Calculated properties

Task: estimate the LAK on r²SCAN geometries result for an O atom (neighbours Zn at 1.92 Å (which has 4 O), Zn at 1.97 Å (4 O), In at 2.09 Å (5 O), Zn at 2.19 Å (5 O); 2.55 Å from the defect) at interstitial H (charge 0; as H on metal; nearest metals Zn at 1.7 Å, Zn at 1.8 Å, In at 2.4 Å, Zn at 3.2 Å and In at 3.3 Å) in In-Zn-O in the amorphous phase (In:Zn at. ratio 1:1) (remark: a learned potential made the glass; the structure isn't a minimum in HSE06; this form is never the stable one in HSE06).
Answer: contact hyperfine parameter for O-17 -28.6 MHz, principal ¹⁷O HFCC (smallest in magnitude) -3.7 MHz, principal ¹⁷O HFCC (middle in magnitude) -4.2 MHz and oxygen-17 principal hyperfine parameter A of largest magnitude -77.9 MHz

Q: What does rev-vdW-DF2 give for the reaction Ir(EtCp)(chd)* + O* → Ir(cyclo[CH2CHCHCHCHCH])(EtCp)* + OH* on Ir(111) precovered with 7.4 O per nm² (1.61 nm² cell, chd: 1,3-cyclohexadiene) (remark: this method missed its lab check on clean surfaces' barriers; the barrier may be too high, as the path starts above the reactants' lowest state; it binds differently on the clean surface; the clean surface's cell may differ in width)?
A: The transition-state destabilization relative to the clean surface, both energies referenced to the gas (positive = less stable) is 0.39 eV.

Task: estimate the optB88-vdW//rev-vdW-DF2 result for the reaction Ti(N(CH3)2)2Cl2(g) + 3 SiH2Cl2(g) → TiSi2(s) + 2 CH3NCH2(g) + SiCl2(g) + H2(g) + 6 HCl(g) (remark: this method missed its lab check, putting depositions too far uphill).
Answer: reaction energy (electronic) 9.35 eV, free energy of reaction, ΔG_r, at 200 °C and a partial pressure of 1 bar for each gas 5.13 eV, free energy of reaction, ΔG_r, at 300 °C and a partial pressure of 1 bar for each gas 4.35 eV and free energy of reaction, ΔG_r, at 400 °C and a partial pressure of 1 bar for each gas 3.57 eV

Task: estimate the HSE06 on r²SCAN+rVV10 geometries result for HfO2 in the P21/c phase with Zr/(total cations) = 50% and the dopants filling adjacent cation sheets one at a time perpendicular to the polar cell's a axis (Hf16Zr16O64 supercell, zero stress) (remark: not checked against measurements).
Answer: energy above the polar orthorhombic phase (Pca2_1) -65.7 meV per formula unit

Q: What does LC-ωPBE-D3(BJ)/SMD//B3LYP-D4 with no outer waters and a literature proton hydration energy give for the aqueous equilibrium [Al(C6H6O7)(H2O)3]⁺ ⇌ [Al(C6H5O7)(H2O)3] + H⁺ (ligand, in any protonation state: citrate) (remark: the same calculation in ωB97M-V/SMD missed its lab check; the method's mean absolute error on like measurements is 4.1 log units)?
A: The acid dissociation constant (pKa) at 25 °C is 0.5.

Task: estimate the optB88-vdW on rev-vdW-DF2 geometries result for an ordered monolayer of the alkene C14H25F3 (Si-H* + R-CH=CH2 → Si-CH2CH2R*, R = 12,12,12-trifluorododecyl) on Si(111):H (1 H per topmost Si) (grafting density 3.13 molecules/nm², 2 per simulation cell) (remark: not checked against measurements).
Answer: energy of reaction per attached molecule starting from the unfunctionalised substrate and the gas (negative if downhill) -2.74 eV

Task: estimate the HSE06 on r²SCAN+rVV10 geometries result for anatase TiO2 with 1 Zn for Ti and 1 O vacancy in 16 formula units (lowest arrangement found, stress-free) (remark: the same calculation in r2SCAN+rVV10 missed its lab check; these methods wrongly put other TiO2 phases below rutile).
Answer: E − E_rutile -68.3 meV per formula unit

Q: What does r²SCAN on r²SCAN+rVV10 geometries give for the reaction Al-N + H2O → Al-OH + H-N of one molecule with one Al-N bond in a-Al3O3N (at a representative 1.78 Å Al–N bond, with the attacked Al coordinated by 2 O and 2 N, and the leaving N by 4 Al at 94°, 110° and 116° to that bond) (remark: the same calculation in r2SCAN+rVV10 missed its lab check on reaction energies; a learned potential made the glass; other bonds change too; the search is unsure in glasses with a metal; the attacked bond doesn't fully break)?
A: The reaction energy ΔE referenced to the isolated molecule and the bare glass, negative if favorable is 0.88 eV.